DFT results

With GGA-PBEsol, we obtain for TiPt3Li2 [Cmmm] a lowest zone-center optical phonon frequency (negative if imaginary) of 82.80 cm-1.
Calculations on Ni3AuSe [Pm-3m] with GGA-PBEsol yield a lowest zone-center optical phonon frequency (negative if imaginary) of -161.7 cm-1.
Calculations on V5Ti [Cmmm] with MACE-MPA-0 (machine-learned potential) yield a lowest zone-center optical phonon frequency (negative if imaginary) of 110.5 cm-1.
Calculations on SnRb2Se2O8 [R-3m] with GGA-PBEsol yield a lowest zone-center optical phonon frequency (negative if imaginary) of -30.36 cm-1, an average ε∞ of 3.492, a n_avg (long-wavelength limit, mean over directions) of 1.869 and a refractive index difference ne − no of -0.145.
Calculations on ScZr4In [Cmmm] with HSE06 hybrid DFT yield a lowest zone-center optical phonon frequency (negative if imaginary) of 95.45 cm-1.
With PET-OMat-S (machine-learned potential), we obtain for Pd9MnV2 [P4/mmm] a lowest zone-center optical phonon frequency (negative if imaginary) of 75.72 cm-1.
Calculations on RbKPb2Sb2 [P3m1] with PET-MAD-S 1.6 (machine-learned potential) yield a lowest zone-center optical phonon frequency (negative if imaginary) of 30.37 cm-1.
Calculations on Co7Ag [P-6m2] with SevenNet-l3i5 (machine-learned potential) yield a lowest zone-center optical phonon frequency (negative if imaginary) of 27.71 cm-1.
With MACE-MPA-0 (machine-learned potential), we obtain for Pt4Ba2GeSb3 [P-4m2] a lowest zone-center optical phonon frequency (negative if imaginary) of -50.33 cm-1.
With PET-MAD-S 1.6 (machine-learned potential), we obtain for SrBaLiO6At [F-43m] a lowest zone-center optical phonon frequency (negative if imaginary) of 64.78 cm-1.
With SevenNet-l3i5 (machine-learned potential), we obtain for Mn5Ni [Pmmm] a lowest zone-center optical phonon frequency (negative if imaginary) of -62.32 cm-1.
Calculations on SnGe5Te6 [P2/m] with PET-OMat-S (machine-learned potential) yield a lowest zone-center optical phonon frequency (negative if imaginary) of -92.49 cm-1.
Calculations on HfZrSi [I4/mmm] with GGA-PBEsol yield a lowest zone-center optical phonon frequency (negative if imaginary) of 106.7 cm-1.
With GGA-PBEsol, we obtain for AuCuLaGe2 [I-4m2] a lowest zone-center optical phonon frequency (negative if imaginary) of 26.09 cm-1.
Calculations on Co2Sb3 [R-3c] with GGA-PBEsol yield a lowest zone-center optical phonon frequency (negative if imaginary) of 74.17 cm-1.
With GGA-PBEsol, we obtain for Mg5CdS5Se [P3m1] a lowest zone-center optical phonon frequency (negative if imaginary) of 32.30 cm-1, an average ε∞ of 4.524, a n_avg (long-wavelength limit, mean over directions) of 2.127 and a refractive index difference ne − no of 0.012.